reaction of adsorbed HI with adsorbed Cl to give adsorbed HCl and adsorbed I on Ru(0001) pre-covered with 7.9 Cl atoms per nm², supercell area of 1.02 nm²; harmonic transition-state theory on r2SCAN+rVV10//rev-vdW-DF2 (remark: the same calculation in rev-vdW-DF2 missed its lab check on clean surfaces' barriers; the barrier may be too high, as the path starts above the reactants' lowest state); log10 of the backward rate constant in s⁻¹ (300 °C, per site at unit coverages): 0.1
pristine platinum (111) substrate, O atom (in C8H10O2Ru; bonded to C; one of 2 alike) of the adsorbed product of the step Ru(dmbd)(CO)3 → Ru(dmbd)(CO)2* + CO* (dmbd = 2,3-dimethylbutadiene), θ = 0.94 nm⁻²; r2SCAN on r2SCAN+rVV10 geometries (remark: the program warned about the relaxation's electronic state; the product may have lower forms); Bader charge of O (ground state): -1.14 e; Bader charge of O (with the core hole, counting its charge): -0.73 e; adsorbate's gain of Bader electrons with the core hole (which overstates the charge transfer): 0.84; range of the initial-state O 1s shifts over the like atoms (highest less lowest): 0.20 eV